Calculated properties

When Hf2CN (R-3m) is calculated with r2SCAN, the bulk modulus B is 264 GPa.
We ran r2SCAN+U on Li2NiO2 (P-3m1) and found that its bulk modulus B is 129 GPa.
When MnPd3Au (C2/c) is calculated with r2SCAN, the bulk modulus B is 160 GPa.
We ran r2SCAN+rVV10 on Bi3CrSe6 (P21/m) and found that its bulk modulus B is 37 GPa.
We ran r2SCAN on Zr5Ir3 (P63/mcm) and found that its bulk modulus B is 168 GPa.
When MnTaO4 (P-1) is calculated with r2SCAN+U, the bulk modulus B is 177 GPa.
We ran r2SCAN on Ti3MoPt (Cmcm) and found that its bulk modulus B is 180 GPa.
We ran r2SCAN on Al2SiSe (I-42d) and found that its bulk modulus B is 66 GPa.
We ran r2SCAN+rVV10 on C12H12FNO3 (P-1) and found that its bulk modulus B is 13 GPa.
We ran r2SCAN+U on Ag7NiF12 (R-3) and found that its bulk modulus B is 23 GPa.
We ran r2SCAN on BaZnAl2 (R-3m) and found that its bulk modulus B is 42 GPa.
We ran r2SCAN+U on Ba2V5O9 (P4/mmm) and found that its bulk modulus B is 164 GPa.
When Sc4ZrPd (P4/mmm) is calculated with r2SCAN, the bulk modulus B is 72 GPa.
When Mg14NiMnO16 (Pmmm) is calculated with r2SCAN+U, the bulk modulus B is 169 GPa.
When ordered Hf2.5Zr2.5Sn3 (Amm2) is calculated with r2SCAN, the bulk modulus B is 116 GPa.
We ran r2SCAN on CaMgIn (Pnma) and found that its bulk modulus B is 37 GPa.
We ran r2SCAN on Ca3Cu2Al4 (C2/m) and found that its bulk modulus B is 53 GPa.
When Pb4ZrTi3O12 (I4mm) is calculated with r2SCAN, the bulk modulus B is 81 GPa.
When Mg2Rh4In2B (I4/mmm) is calculated with r2SCAN, the bulk modulus B is 142 GPa.
We ran r2SCAN on Rh6ZnP4 (P-6m2) and found that its bulk modulus B is 221 GPa.
When double perovskite LiBa2ReO6 (Fm-3m) is calculated with r2SCAN, the bulk modulus B is 94 GPa.
When Ba2Mg3In4Ga (P-4m2) is calculated with r2SCAN, the bulk modulus B is 37 GPa.
When SnRuS (P21/c) is calculated with r2SCAN, the bulk modulus B is 123 GPa.
We ran r2SCAN on ZrNbIr6 (P4/mmm) and found that its bulk modulus B is 312 GPa.